compound; space group; case; functional; remark; result
crystalline InGaZnO4 (R3m) at a substitutional Sb doping level of 3.1×10²¹/cm³ (Zn-site fraction 25%); -; crystal with Ga and Zn in separate layers, periodic array of neutral dopants, at the undoped r2SCAN lattice, site symmetry 1, no spin-orbit coupling; HSE06 on r²SCAN geometries; "not checked against measurements; the host is distorted throughout the cell; another form is close in energy, and other methods may prefer it; the valence band edge is ill-defined"; "calculated mean energy of the in-gap dopant band (VBM = 0) 1.24 eV; calculated energy of the in-gap impurity band bottom with respect to the valence band edge 0.65 eV; calculated upper edge of the in-gap impurity band relative to the VBM 1.40 eV; degree of filling of the impurity band in the forbidden gap 100 %; degree of localisation on Sb of the impurity band in the gap 31 %; contribution of the atoms neighboring Sb to the in-gap impurity band 52 %"
bare GaP(110); -; "etch step *PH + HF(g) → F (on 1 Ga) + *PH-H (HF splitting its H-F bond; once the site has reacted with 1 HF), 1.25 nm² cell"; HSE06-D3(BJ)//r²SCAN+rVV10; "not checked against measurements; other bonds change too"; reaction energy ΔE for the same dissociation step (most stable product found relative to the isolated reactants, possibly bonded differently than in the equation) -0.42 eV
aqueous oxidation of the Si-Si bond of SiH-Si at a corner of a ten-atom cage cut from silicon and capped with H, as on a (111) face (a cluster model of silicon) by H2O2 with F⁻; -; 3 further explicit waters, etchant at 1 mol/L, its parts already together, multistep oxidation; ωB97M-V/SMD//B3LYP-D4; this method missed its lab check; "electronic energy ΔE of the prereaction complex referenced to the free reactants -24.9 kJ mol⁻¹; relative electronic energy of TS1 (Si–O formation and 2 H transfers, separated reactants taken as zero) 33.0 kJ mol⁻¹; ΔE_elec(IM), bond not yet cleaved, referenced to separated reactants 22.0 kJ mol⁻¹; electronic energy of the second transition state relative to the separated reactants (Si-O forms, Si-Si breaks, O-O breaks and 4 H transfers) 52.4 kJ/mol; product complex (PC) electronic energy relative to infinitely separated reactants -489.8 kJ mol⁻¹"
protonolysis reaction IrCl3 + HN(CH3)2 → Ir(N(CH3)2)Cl2 + HCl in the gas phase; -; -; ωB97M-V//ωB97X-D3(BJ); "this method missed its lab check on transition metals' reaction enthalpies; strong spin-orbit coupling is left out"; "heat of reaction ΔH at 298 K -64.6 kJ mol⁻¹; Gibbs free energy of reaction at 100 °C and 1 bar -50.1 kJ mol⁻¹; Gibbs free energy of reaction at 200 °C and 1 bar -46.1 kJ mol⁻¹; Gibbs free energy of reaction at 300 °C and 1 bar -42.3 kJ mol⁻¹; Gibbs free energy of reaction at 400 °C and 1 bar -38.6 kJ mol⁻¹"
amorphous mixed oxide of indium, gallium and zinc in the atomic proportions 3:1:1; -; O atom (neighbours Ga at 1.88 Å (which has 4 O), Ga at 2.09 Å (5 O), In at 2.15 Å (5 O)), defect-free, quenched sample 6, 1 eV broadening, energy scale calibrated to ZnO's measured peak; r²SCAN with a full core hole; "such values missed their lab check; a learned potential made the glass"; "rising-edge energy at 0.25 Mb in the O K-edge absorption spectrum 531.61 eV; spectral centroid E_c of the oxygen K-edge absorption in the range 528 to 548 eV 538.40 eV; energy position of peak 1 of 3 in the O K-edge X-ray absorption near-edge structure 533.9 eV; O K-edge absorption peak energy (2nd of 3 peaks) 538.6 eV; position of the 3rd of 3 oxygen K-edge X-ray absorption peaks 546.4 eV"
Co; Fm-3m; H atom adsorption on the (111) surface, unreconstructed, with the B step (close-packed, with a triangular microfacet), on the vicinal (332) surface with terraces 11.3 Å wide, one H per 7.3 Å of step, with H in the terrace's middle, in an hcp hollow, bonded to 3 Co of the terrace; r²SCAN+rVV10 on rescaled PBEsol geometries; not checked against measurements; ΔE vs. lowest-energy terrace site 0.00 eV
baddeleyite (ZrO2); -; complex of a Zr monovacancy and a Cl atom occupying an O lattice site (V_Zr–Cl_O), charge -1, at a 3-fold site of O, C1 symmetry; RPBE at r²SCAN's lattice; -; d(Cl–O) at the defect 1.687 Å
charge-compensated Gd-doped tetragonal Hf0.75Zr0.25O2 (P42/nmc) with Gd on 6.25% of cation sites and vacancies on 1.56% of O sites; -; stress-free, one quasi-random Hf23Zr7Gd2O63 cell; r²SCAN+rVV10; -; "density 9.436 g/cm3; effective polar phonon frequency ω_eff 183 cm⁻¹"
missing O atom near the interface of noncrystalline Al2O3 with the β-Ga2O3(-201) surface; -; 6.0 Å into the β-Ga2O3 from interface 1, total charge +2, reaction: H in the O vacancy + H on a nearby anion → the vacancy + H2; HISS + transition-state theory with a kT/h prefactor; "one path at one site in one model; not checked against measurements"; "lg(k_f/s⁻¹), ZPE-corrected, at 125 °C -1.6; lg(k_f/s⁻¹), ZPE-corrected, at 400 °C 4.5; log10 k_r (s⁻¹, ZPE-corrected, T = 125 °C) 5.1; log10 k_r (s⁻¹, ZPE-corrected, T = 400 °C) 8.5"
Si-Si bond oxidation by H2SO5 in water (silicon cluster model Si(SiH3)3-SiH3); -; 3 further explicit waters, etchant at 1 mol/L, its parts already together, one-step oxidation; ωB97M-V/SMD//B3LYP-D4; this method missed its lab check; "free energy of activation ΔG_act (25 °C, max. rise from reactants or any prior minimum) 132.6 kJ mol⁻¹; common logarithm of the transition-state theory (TST) rate per bond per second with 1 molar pre-associated etchant at 25 °C -10.4"
ordered AlSb0.75As0.25; P-43m; Li atom occupying an Al lattice site (Li_Al), an ordered alloy; G₀W₀@r²SCAN + r²SCAN+rVV10 relaxation energies; "spin-orbit coupling matters here, and is left out; not converged with the cell's size; not checked against measurements"; transition level ε(2-/-) measured from the VBM 0.62 eV
MgAl2O4 spinel; Fd-3m; interstitial Ru (Ru_i); HSE06; "a lower state may be missing; the guest may have taken a host atom's site; less sure for a partly filled d or f shell; a charge may not be stable; an unsure finite-size correction; the carriers may be the host's own; the host's gap may be too narrow; this method missed its lab check"; "transition level ε(4+/5+) measured from the VBM 0.16 eV; transition level ε(4+/5+) measured down from the CBM 7.02 eV"